aqueous conversion of [Mg(C2H5O7P2)(H2O)4]⁻ (octahedral, singlet, ligand bound by 2 phosphoryl O, protonated at alcohol O and phosphoryl O) to [Mg(C2H5O7P2)(H2O)4]⁻ (octahedral, singlet, ligand bound by 1 alcohol OH and 1 phosphoryl O, protonated at coordinated alcohol O and phosphoryl O), ligand, in any protonation state: 1-hydroxyethane-1,1-diphosphonate / PBE0-D3(BJ)/SMD//B3LYP-D4 with no outer waters (remark: not checked against measurements) / ΔG⦵ at 25 °C: 7.1 kJ/mol
aqueous conversion of [Mn(C2H3N3)2(H2O)4]²⁺ (octahedral, sextet, ligand bound by 2 ring N, protonated at ring N ×2) to [Mn(C2H3N3)2(H2O)3]²⁺ (trigonal bipyramidal, sextet, ligand bound by 2 ring N, protonated at ring N ×2), balanced by liquid water; ligand, in any protonation state: 1,2,4-triazole / LC-ωPBE-D3(BJ)/SMD//B3LYP-D4 with no outer waters (remark: not checked against measurements) / ΔG⦵ at 25 °C: 14.7 kJ/mol
aqueous conversion of [Ba(NO3)(H2O)8]⁺ (capped square antiprismatic, singlet, ligand bound by 1 O) to [Ba(NO3)(H2O)7]⁺ (capped square antiprismatic, singlet, ligand bound by 2 O), balanced by liquid water; ligand, in any protonation state: nitrate / ωB97M-V/SMD//B3LYP-D4 with no outer waters (remark: not checked against measurements) / ΔG⦵ at 25 °C: -14.0 kJ/mol
aqueous conversion of [Ta(C2H4O2)(OH)4]⁻ (octahedral, singlet, ligand bound by 2 alcohol O) to [Ta(C2H5O2)(OH)5]⁻ (octahedral, singlet, ligand bound by 1 alcohol O, protonated at alcohol O), balanced by liquid water; ligand, in any protonation state: ethylene glycol / ωB97M-V/SMD//B3LYP-D4 with 12 explicit outer waters and a learned potential's vibrations (remark: not checked against measurements; unsure by about 10 kJ/mol) / ΔG⦵ at 25 °C: 19.0 kJ/mol
aqueous conversion of [Ca(C6H4O2)(OH)(H2O)5]⁻ (distorted dodecahedral, singlet, ligand bound by 2 phenolic O) to [Ca(C6H4O2)(OH)(H2O)5]⁻ (pentagonal bipyramidal, singlet, ligand bound by 1 phenolic O), ligand, in any protonation state: catecholate / LC-ωPBE-D3(BJ)/SMD//B3LYP-D4 with no outer waters (remark: not checked against measurements) / ΔG⦵ at 25 °C: -2.4 kJ/mol
aqueous conversion of [Sn(C2O4)(OH)]⁻ (distorted trigonal pyramidal, singlet, ligand bound by 2 carboxyl O) to [Sn(C2O4)(OH)(H2O)]⁻ (seesaw, singlet, ligand bound by 2 carboxyl O), balanced by liquid water; ligand, in any protonation state: oxalate / PBE0-D3(BJ)/SMD//B3LYP-D4 with no outer waters (remark: not checked against measurements) / ΔG⦵ at 25 °C: 9.1 kJ/mol
aqueous conversion of [Ce(C6H4O2)2(H2O)4]⁻ (distorted dodecahedral, doublet, ligand bound by 4 phenolic O) to [Ce(C6H4O2)2(H2O)2]⁻ (pentagonal pyramidal, doublet, ligand bound by 4 phenolic O), balanced by liquid water; ligand, in any protonation state: catecholate / LC-ωPBE-D3(BJ)/SMD//B3LYP-D4 with no outer waters (remark: not checked against measurements) / ΔG⦵ at 25 °C: -9.4 kJ/mol
aqueous conversion of [Cu(C10H8N2)(H2O)2]⁺ (distorted tetrahedral, singlet, ligand bound by 2 ring N) to [Cu(C10H8N2)(H2O)]⁺ (trigonal planar, singlet, ligand bound by 2 ring N), balanced by liquid water; ligand, in any protonation state: 2,2′-bipyridine / ωB97M-V/SMD//B3LYP-D4 with no outer waters (remark: not checked against measurements) / ΔG⦵ at 25 °C: -6.3 kJ/mol